Computed values

1. monoclinic HfO2 (P21/c), Sr on Hf's site next to Ta on Hf's site, charge 0, spin 1/2, about C1 symmetry, nucleus: Hf with 7 O at 2.03 to 2.23 Å, 3.09 Å from the atom with the most spin: hybrid DFT (HSE06) (remark: the isotropic part lacks core polarization) smallest-magnitude principal value of the ¹⁷⁷Hf hyperfine tensor -6.73 MHz, ¹⁷⁷Hf HFC principal value A_ii (second largest in magnitude) -6.83 MHz, ¹⁷⁷Hf A-tensor eigenvalue of largest magnitude -7.76 MHz